Calculated properties

formula  symmetry  case  method  remark  result
Ir₃Si₇  Im3̄m  neutral Ir vacancy defect (Vac_Ir), supercell size: 40 atoms, chemical potential limit: Ir-rich  PBEsol  -  ΔEf 4.73 eV
Fr2RbGaF6  Fm-3m  Ge substituting for Ga, 1 in 4  HSE06  -  substitution energy E_sub 3.20 eV
Na₂CdSnO₄  P2/m  -  AK13  -  computed largest energy gap near the Fermi level 2.808 eV; computed energy gap between occupied and unoccupied states 2.808 eV
Mg₂CdZn₃S₆  Cm  Cl at the S position (Cl_S) (next to 2 Cd and 2 Zn), 1 out of 12  PBEsol  doubtful: it relaxed to a cell whose proportions differ from the given one's by over 8%  computed largest energy gap near the Fermi level 2.011 eV; computed energy gap between occupied and unoccupied states 0.000 eV
In₄N₂PAs  P3m1  -  r2SCAN  -  near-Fermi-level density of states (DOS, window half-width ≈ 0.4 eV) 0.084 states/eV per atom
La₆IrRhO₁₄  C2/m  -  MACE-MPA-0 (machine-learned potential)  -  formation energy per atom -2.79 eV per atom
W₄MoGe₅Si₅  P1  Al at the Ge position (Al_Ge) (next to 2 Ge, 3 Si and 5 W), 1 out of 10  r2SCAN  -  substitution energy E_sub -0.80 eV
Sc2SeS  R3m  -  PET-OMat-S (machine-learned potential)  -  lowest q = 0 optical phonon frequency ν_opt (minus sign if imaginary) 158.5 cm^-1
PtAuAg2  P-6m2  (11-20) surface, 8.4 Å film  PBEsol  -  electron work function 4.67 eV
Pt₂Al₃  P3̄m1  Hf at the Al position (Hf_Al) (6-fold site), 1 out of 18  PBEsol  -  near-Fermi-level density of states (DOS, window half-width ≈ 0.4 eV) 0.223 states/eV per atom
Ga₃SiCPN₂  Pm  -  PBEsol  -  computed energy gap 0.44 eV
Te₂As₂Se  R3̄m  2D sheet, 1 monolayer  HSE06+D3  -  computed smallest valence-to-conduction band gap at the same k-point 1.341 eV